Within r2SCAN on HSE06 geometries, Na_{C} in diamond (carbon) (charge 0, spin 3/2, about Td symmetry, nucleus: Na with 12 C at 1.90 to 2.57 Å, part of the defect, 1.9 Å from the atom with the most spin) (remark: the isotropic part lacks core polarization) is found to have an isotropic ²³Na HFCC of -29.5 MHz and a b(²³Na) [A∥ = a + 2b] of 0.00 MHz.